DFT results

| Compound | Method | Remark | Metal gate effective work function [eV] |
|---|---|---|---|
| ScTi/amorphous Al₂O₃ stack | r2SCAN | a learned potential made the glass; this method failed a lab check: effective work function on HfO₂ | 3.540 |
| Ti3In on amorphous HfO2 | r2SCAN | a learned potential made the glass; this method failed a lab check: effective work function on HfO₂ | 3.659 |
| CdNb/amorphous HfO₂ stack | r2SCAN | a learned potential made the glass; this method failed a lab check: effective work function on HfO₂ | 3.742 |
| GaMo/amorphous Al₂O₃ stack | r2SCAN | a learned potential made the glass; this method failed a lab check: effective work function on HfO₂ | 4.216 |
| crystalline Mo₃ZrC₄/amorphous Al₂O₃ stack, with 4.5 O/nm² at the interface | r2SCAN | a learned potential made the glass; this method failed its lab check | 4.634 |
| crystalline Cr3Hf on amorphous Al2O3 | r2SCAN | a learned potential made the glass; this method failed its lab check | 3.630 |
| crystalline Zn/amorphous HfO₂ stack | r2SCAN | a learned potential made the glass; this method failed its lab check | 3.935 |
| crystalline Hf₃VN₄/amorphous Al₂O₃ stack, with 2 O/nm² at the interface | r2SCAN | a learned potential made the glass; this method failed its lab check | 3.971 |
| Hf3W on amorphous HfO2 | r2SCAN | a learned potential made the glass; this method failed a lab check: effective work function on HfO₂ | 3.357 |
| Be/amorphous ZrO₂ stack | r2SCAN | a learned potential made the glass; this method failed a lab check: effective work function on HfO₂ | 3.706 |
| largely disordered Sc₃Tl/amorphous Al₂O₃ stack, with 7 O/nm² at the interface | r2SCAN | a learned potential made the glass; this method failed its lab check | 2.946 |
| crystalline NbTi on amorphous Al2O3 | r2SCAN | a learned potential made the glass; this method failed its lab check | 3.916 |
| crystalline Mo3Zr on amorphous ZrO2 | r2SCAN | a learned potential made the glass; this method failed its lab check | 3.658 |
| crystalline Nb₃HfN₄/amorphous ZrO₂ stack | r2SCAN | a learned potential made the glass; this method failed its lab check | 3.568 |
| largely disordered Mg/amorphous ZrO₂ stack, with 4.5 O/nm² at the interface | r2SCAN | a learned potential made the glass; this method failed its lab check | 3.323 |
| Ta₃Ir/amorphous HfSiO₄ stack | r2SCAN | a learned potential made the glass; this method failed a lab check: effective work function on HfO₂ | 4.194 |
| crystalline Zr₃NbN₄/amorphous HfO₂ stack | r2SCAN | a learned potential made the glass; this method failed its lab check | 3.360 |
| largely disordered Al3Pt on amorphous Al2O3 | r2SCAN | a learned potential made the glass; this method failed its lab check | 3.586 |
| GaRu/amorphous HfO₂ stack | r2SCAN | a learned potential made the glass; this method failed a lab check: effective work function on HfO₂ | 3.965 |
| crystalline Nb/amorphous HfO₂ stack, with 7 O/nm² at the interface | r2SCAN | a learned potential made the glass; this method failed its lab check | 4.160 |
| Sn₃Ru/amorphous Al₂O₃ stack | r2SCAN | a learned potential made the glass; this method failed a lab check: effective work function on HfO₂ | 4.458 |
| crystalline AgNi on amorphous HfO2 with 4.5 O/nm² between them | r2SCAN | a learned potential made the glass; this method failed its lab check | 5.267 |
| crystalline AlOs/amorphous HfO₂ stack, with 2 O/nm² at the interface | r2SCAN | a learned potential made the glass; this method failed its lab check | 4.198 |
| largely disordered Mg on amorphous Al2O3 with 4.5 O/nm² between them | r2SCAN | a learned potential made the glass; this method failed its lab check | 2.942 |